Computed values

| formula | space group | functional | cohesive energy by diffusion Monte Carlo [eV per atom] |
|---|---|---|---|
| Be23Si5N22 | Pmm2 | diffusion Monte Carlo on cohesion (with LDA's fixed nodes) | 5.40 |